DFT results

| compound | case | method | remark | e²qQ/h for ⁶⁹Ga [MHz] |
|---|---|---|---|---|
| GaN | Ni(i) center, charge +1, spin 1/2, about Cs symmetry, nucleus: Ga with 4 N at 1.90 to 2.04 Å and 1 Ni at 2.38 Å, 2.38 Å from the atom with the most spin | DD-PBE0 on HSE06 geometries | the sign means little, as η is near 1 | 28.4 |